Q: What does DD-r2SCAN give for O incorporated on the C sublattice paired with interstitial O in 4H-silicon carbide (in its lowest form at each charge) (remark: its two charges lie on unlike sites or axes; not checked against measurements)?
A: The (2+/0) CTL above the VBM is 0.47 eV, the rate of change with pressure of ET − EV for the (+2/0) level is 4 meV/GPa and the shift per unit pressure of the (+2/0) trap depth measured from the conduction band edge, EC − ET is -1 meV/GPa.

Q: What does DD-r2SCAN give for Cu incorporated on the Ga sublattice in α-gallium(III) nitride (in its lowest form at each charge) (remark: not checked against measurements)?
A: The (0/-) CTL above the VBM is 1.32 eV, the rate of change with pressure of ET − EV for the (0/-1) level is 9 meV/GPa and the shift per unit pressure of the (0/-1) trap depth measured from the conduction band edge, EC − ET is 29 meV/GPa.

Task: estimate the DD-r2SCAN result for Hg on Hf's site in monoclinic HfO2 in P21/c (net spin 1 μB at charge -3 and 0 μB at charge -4, in a metastable form at charge -3) (remark: one charge is never the lowest (negative U); it has rearranged away from the named sites).
Answer: (3-/4-) CTL above the VBM 4.37 eV and (3-/4-) CTL below the CBM 2.21 eV

Task: estimate the DD-RSH-CAM result for As on O's site in HfZrO4 in P-1 (an ordered alloy, on the 2i site with 1 Hf + 2 Zr + 1 O neighbours at a mean 2.20 Å) (remark: this method missed its lab check).
Answer: (3+/+) CTL above the VBM 3.51 eV, (3+/+) CTL below the CBM 3.01 eV, (+/-) CTL above the VBM 4.26 eV and (+/-) CTL below the CBM 2.26 eV

Task: estimate the HSE result for S-substitutional Ge in freestanding ML 2H-MoS2 (remark: such values missed their lab check).
Answer: (-/2-) CTL above the VBM 2.32 eV, (-/2-) CTL below the CBM -0.10 eV and ε(-1/-2) vs. vacuum -4.05 eV

Q: What does HSE give for Se-substitutional Ag in freestanding ML 2H-WSe2 (remark: such values missed their lab check)?
A: The (+/0) CTL above the VBM is 0.72 eV, the (+/0) CTL below the CBM is 1.36 eV, the ε(+1/0) vs. vacuum is -4.76 eV, the (0/-) CTL above the VBM is 1.67 eV, the (0/-) CTL below the CBM is 0.40 eV and the ε(0/-1) vs. vacuum is -3.80 eV.

Task: estimate the r²SCAN result for Hg on Si's site in α-quartz SiO2 in P3221 (net spin 1 μB at charge -1 and 0 μB at charge -2, in a metastable form at charge -2) (remark: this method missed its lab check).
Answer: (-/2-) CTL above the VBM 3.34 eV and (-/2-) CTL below the CBM 3.26 eV

Task: estimate the DD-RSH-CAM result for Br on N's site in α-Si3N4 in P31c (on the 6c site with 3 Si neighbours at a mean 1.73 Å) (remark: a charge may not be stable; the carriers may be the host's own).
Answer: (2-/3-) CTL above the VBM 6.54 eV, (2-/3-) CTL below the CBM 0.71 eV, (3-/4-) CTL above the VBM 6.74 eV and (3-/4-) CTL below the CBM 0.51 eV

Task: estimate the DD-RSH-CAM result for vanadium incorporated on the B sublattice in h-boron nitride in #194 (remark: less sure for a partly filled d or f shell; a charge may not be stable; this method missed its lab check).
Answer: (-/2-) CTL above the VBM 6.45 eV and (-/2-) CTL below the CBM 0.28 eV

Task: estimate the DD-RSH-CAM result for P incorporated on the S sublattice in 1T-hafnium disulphide in #164 (remark: this method missed its lab check).
Answer: (0/-) CTL above the VBM 0.67 eV and (0/-) CTL below the CBM 1.37 eV

Task: estimate the DD-RSH-CAM result for interstitial Si in cristobalite-like germanium diselenide in #122 (remark: a lower state may be missing; a charge may not be stable; this method missed its lab check).
Answer: (2+/+) CTL above the VBM 1.28 eV, (2+/+) CTL below the CBM 1.59 eV, (+/0) CTL above the VBM 1.32 eV, (+/0) CTL below the CBM 1.55 eV, (0/-) CTL above the VBM 1.67 eV and (0/-) CTL below the CBM 1.21 eV

Task: estimate the G₀W₀@r2SCAN + r2SCAN relaxation energies result for Sr incorporated on the Ge sublattice in tetragonal GeSi3 in #115 (an ordered alloy) (remark: a charge may not be stable; not converged with the cell's size; not checked against measurements).
Answer: (-/2-) CTL above the VBM 0.99 eV

Q: What does r²SCAN give for nitrogen incorporated in place of oxygen in an amorphous oxide of In, Ga and Zn in the atomic ratio 3:1:1 (at an O site originally bonded to Ga at 2.00 Å, In at 2.19 Å, In at 2.32 Å, In at 2.34 Å) (remark: a learned potential made the glass; not checked against measurements, and a related check on crystals missed; one site in one model)?
A: The (+/-) CTL above the VBM is 0.62 eV.

Task: estimate the r2SCAN+rVV10 with spin–orbit coupling result for Si_S in free-standing monolayer 1T-SnS2 (remark: such values missed their lab check).
Answer: (-/2-) CTL above the VBM 2.48 eV, (-/2-) CTL below the CBM -0.53 eV and ε(-1/-2) vs. vacuum -4.63 eV

Task: estimate the HSE result for As incorporated on the Ge sublattice paired with a Ge vacancy defect in argutite (germanium oxide) (in its lowest form at each charge) (remark: not checked against measurements).
Answer: (2-/3-) CTL above the VBM 1.76 eV, rate of change with pressure of ET − EV for the (-2/-3) level 9 meV/GPa and shift per unit pressure of the (-2/-3) trap depth measured from the conduction band edge, EC − ET 43 meV/GPa

Q: What does DD-r2SCAN give for an O vacancy defect in α-aluminium oxide (net spin 1 μB at charge +1 and 0 μB at charge 0)?
A: The (+/0) CTL above the VBM is 5.29 eV and the (+/0) CTL below the CBM is 4.85 eV.